At the r²SCAN level, In substituting for Pd in Ba3Sr2Pd (Immm) (25% In) shows a density of states within about 0.4 eV of the Fermi energy of 1.130 states/eV per atom.
According to r²SCAN, the (100) surface of CaZnGa3 (I-4m2) (6.2 Å film) (remark: doubtful) has a density of states within about 0.2 eV of the Fermi energy of 0.511 states/eV per atom.
At the HSEsol level, the (110) surface of In3Ga2Te5 (I4/mmm) (12.1 Å film) (remark: doubtful: it includes the strain energy of another functional's geometry) shows a surface energy of 0.27 J m⁻².
At the PET-MAD-S 1.6 (machine-learned potential) level, a neutral vacant F site in a sheet of Ti₂CF₂ (45-atom supercell, referenced to the pure elements) shows a formation energy E_f of 5.65 eV.
According to rMS-RPBEl, hexagonal YPd₂Al (No. 194) has a density of states within about 0.4 eV of the Fermi energy of 0.544 states/eV per atom.
At the GGA-PBEsol level, a (110)-oriented monoclinic Sc₆N₅ surface (No. 12) (thickness t = 13.6 Å) shows a density of states within about 0.2 eV of the Fermi energy of 0.441 states/eV per atom.
According to BLYP, cubic WPt₁₂ (No. 204) has a density of states within about 0.4 eV of the Fermi energy of 1.088 states/eV per atom.
According to HSE06+D3(BJ), trigonal Hf₃SSeTe₄ (No. 156) has a density of states within about 0.4 eV of the Fermi energy of 0.098 states/eV per atom.
According to GGA-PBEsol, a (101)-oriented tetragonal CaCo₂As₂ surface (No. 139) (thickness t = 11.0 Å) has a density of states within about 0.2 eV of the Fermi energy of 0.693 states/eV per atom, a spin polarisation of the electronic states near the Fermi level of 8.47 % and a maximum spin magnetic moment on a single atom of 0.199 μB.
According to HSE, monoclinic ordered CdSnP₀.₅Sb₁.₅ (No. 5) has a theoretical widest gap in the density of states around EF of 0.292 eV and a theoretical electronic gap between occupied and empty levels of 0.292 eV.
According to HSE06+D3(BJ), a nanosheet of monoclinic V₂Te₃ (No. 12) (2-layer) has a theoretical E_gap of 0.00 eV.
At the GGA-PBEsol level, a Fe-for-Mn substitution in tetragonal Y₂MnSe₄ (No. 141) (1 out of 4) (remark: doubtful) shows a theoretical electronic gap between occupied and empty levels of 0.000 eV.
According to MS-PBEl, rhombohedral SrY₂Al₉ (No. 166) has a density of states within about 0.4 eV of the Fermi energy of 0.419 states/eV per atom.
At the PET-OMat-S (machine-learned potential) level, a (100)-oriented orthorhombic MgZn₂S₂Te surface (No. 44) (thickness t = 10.0 Å) shows a surface energy of 0.26 J m⁻².
According to GGA-PBEsol, a Sn-for-As substitution in monoclinic CsZnAs (No. 12) (1 out of 12) has an energy of substitution of 1.32 eV.
At the GGA-PBEsol level, a thin film exposing the (100) face of PdNiP (~14 Å thick, indexed on the ordered crystal's axes, outermost Ni replaced by Mn) shows a mean NN distance of 2.274 Å, a thickness t measured between outermost atomic centres of 12.89 Å and a nearest-neighbor distance between a substituted site and the rest of the film of 2.257 Å.
At the BLYP level, triclinic Ta₄VMoC₄ (No. 2) shows a density of states within about 0.4 eV of the Fermi energy of 0.571 states/eV per atom.
According to DFT-LDA, a nanosheet of orthorhombic BiNO₄ (No. 39) (layer number N = 1) has an ionization energy of 8.38 eV.
At the WC level, a Cr-for-Ta substitution in rhombohedral Ba₂BiTaO₆ (No. 148) (1 out of 4) shows a cell spin magnetic moment of 1.008 μB and a maximum spin magnetic moment on a single atom of 1.132 μB.
According to r2SCAN+rVV10, a neutral Cu antisite on the Mn site in tetragonal Mn₂Rh₉Cu (No. 123) (48-atom supercell) has a density of states within about 0.4 eV of the Fermi energy of 1.262 states/eV per atom, a spin polarisation of the electronic states near the Fermi level of 31.10 %, a cell spin magnetic moment of 22.18 μB and a maximum spin magnetic moment on a single atom of 3.827 μB.
According to HSE, a thin film exposing the (010) face of Y₂PtGa₂ (~8 Å thick, indexed on the ordered crystal's axes, outermost Ga replaced by Al) (remark: doubtful: this k-mesh is coarse for a metal) has a work function of 3.84 eV.
At the GGA-PBEsol level, a neutral Al antisite on the In site (site 2 of 2) in rhombohedral InAl₂N₃ (No. 146) (24-atom supercell, referenced to the pure elements) shows a formation energy E_f of -3.24 eV.
At the OFR2 level, tetragonal HfTiPt₉In (No. 139) (remark: doubtful: it includes the strain energy of another functional's geometry) shows a ΔHf of -0.84 eV per atom.
At the HISS level, a (100)-oriented tetragonal Cs₂SnBr₄I₂ surface (No. 139) (thickness t = 7.9 Å) (remark: doubtful: it includes the strain energy of another functional's geometry) shows a surface energy of 0.07 J m⁻².
At the rev-vdW-DF2 level, a Cr-for-Si substitution (site 1 of 2) in monoclinic silicon diselenide (No. 14) (1 out of 8) shows an energy of substitution of 0.94 eV.
At the MACE-MPA-0 (machine-learned potential) level, a neutral vacant Mn site (site 2 of 2) in tetragonal Mn₂Fe₉Co₅ (No. 123) (32-atom supercell, referenced to the pure elements) shows a formation energy E_f of 1.54 eV.
At the r2SCAN+SOC level, Ga6PNAs3Sb (Pm) (remark: doubtful: it includes the strain energy of another functional's geometry) shows a mixing energy relative to Ga₆P₂As₃Sb and Ga₆N₂As₃Sb in the Pmm2 structure of 14.11 meV/atom.
According to GGA-PBEsol, a Ni-for-Rh substitution (next to 6 Al and 3 U) in hexagonal URhAl (No. 189) (1 out of 9) has a lattice parameter a of 6.719 Å, a c-axis length of 4.097 Å, an average nearest-neighbor distance at the 9-coordinate dopant site of 2.650 Å and a ΔV_atom/V_atom of -0.634 %.
At the r²SCAN level, a Sn-for-Mn substitution in L12 Mn₃Ge (1 out of 24) shows a lattice parameter a of 3.824 Å, an average nearest-neighbor distance at the 12-coordinate dopant site of 2.782 Å and a ΔV_atom/V_atom of 3.117 %.
At the GGA-PBEsol level, rhombohedral Sc₄Au₃In (No. 166) shows an average volume per atom of 19.6 Å³/atom.
At the r²SCAN level, a Mo-for-As substitution in orthorhombic CoAsO₄ (No. 74) (1 out of 4) shows a lattice parameter a of 5.795 Å, a b-axis lattice constant of 5.649 Å, a c-axis length of 7.863 Å, an average nearest-neighbor distance at the 6-coordinate dopant site of 1.974 Å and a ΔV_atom/V_atom of 3.024 %.
At the GGA-PBEsol level, a (112̄0)-oriented trigonal ordered Hg₀.₂₅Zn₀.₇₅S₀.₇₅Te₀.₂₅ surface (No. 156) (thickness t = 6.0 Å) shows an electron affinity (EA) of 3.93 eV.